First-principles data

* CrCo4Ga3 (space group P4/mmm), at 12 GPa: PET-OMat-S (machine-learned potential) average volume per atom 11 A^3/atom
* Ta2Mn3Al (space group Cmmm), +2.4% biaxial strain in the (001) plane: PBEsol distance from aluminum to the furthest atom in its first coordination sphere 2.998 angstrom, out-of-plane strain ε_⊥ for the (001) orientation -1.689 %
* TiCo (space group Pm-3m), -3.6% strain along the [111] axis, no transverse cell relaxation: BEEF-vdW (remark: doubtful) magnetization M 0.4 Bohr magnetons per atom
* H8TiN2F6 (space group P-3m1), external pressure of 3 GPa: HSE06+D3 calculated direct band gap 7.239 eV, optical transition energy (median) 15.02 eV
* Fe5PtPdNi (space group Immm): MACE-MPA-0 (machine-learned potential) B_0 165 GPa
* Ni2SSe2 (space group R-3m), at 1.5 GPa: LDA DOS near E_F (about ±0.2 eV) 0.632 states/eV per atom
* Fe6O (space group P-31m): PBEsol calculated E_gap 0.0 eV
* MnCo7 (space group P4/mmm): r²SCAN magnetization M 1.5 Bohr magnetons per atom
* La3TiAl2O9 (space group P-3m1): rMS-RPBEl magnetization M 0.1 Bohr magnetons per atom
* TaMnIr2 (space group P4/mmm), spins parallel: BLYP (remark: doubtful) average volume per atom 15 A^3/atom
* Ti5Nb (space group Amm2): r²SCAN distance from niobium to the furthest atom in its first coordination sphere 3.659 angstrom
* Ti6Ga2C (space group P4/mmm): PBEsol (remark: without LO-TO splitting) top zone-centre optical mode 725 1/cm